Computed values

vdW-DF3-opt1 gives PtPd2Ag3 (space group P-3m1, #164) (remark: doubtful) a density of states within about 0.4 eV of the Fermi energy of 0.641 states/eV per atom.

rVV10 gives a two-dimensional structure of AgC2S2O6F6 (space group P-1, #2) (2 layers) a density of states within about 0.2 eV of the Fermi energy of 0.149 states/eV per atom.

r2SCAN+D3(BJ) gives the (001) surface of K2IrO4 (space group C2/m, #12) (5.8 Å film) an ionisation energy of 3.08 eV.

r²SCAN predicts that the (010) surface of In3BAs2Sb2 (space group Cm, #8) (4.2 Å film) has an ionisation energy of 5.15 eV.

Stillinger-Weber (force field) predicts that HgZn2S2Se (space group P3m1, #156) has a stiffness matrix element C44 of 29.54 GPa, a VRH Poisson's ratio of 0.325, a longitudinal wave speed c_L in a polycrystal of 4.510 km s⁻¹, a transverse elastic wave velocity in the polycrystal of 2.298 km s⁻¹ and a Debye temperature derived from elastic moduli of 270.9 K.

WC gives LaY5As6 (space group C2/m, #12) a calculated band gap of 0.00 eV.

r²SCAN predicts that a neutral vacancy on the In sublattice (V_In) (site 3 of 4) in MgIn9Ga2 (space group P4/mmm, #123) (24-atom cell) has a density of states within about 0.4 eV of the Fermi energy of 0.442 states/eV per atom.

optB88-vdW gives Ag on the Cu site (Ag_Cu) in TiCuAl (space group I4mm, #107) (1 in 9) a density of states within about 0.4 eV of the Fermi energy of 0.697 states/eV per atom.